Simulation summary

* Si2NCl5 (P2_1/c), (001) surface, Cl-terminated, with Cl, Cl, Si and N beneath, from the bulk band edges: HSE06 electron affinity (EA) 1.77 eV
* SnVO4 (Cmmm), (110) surface, O-terminated, with V beneath, from the bulk band edges: HSE06 electron affinity (EA) 5.24 eV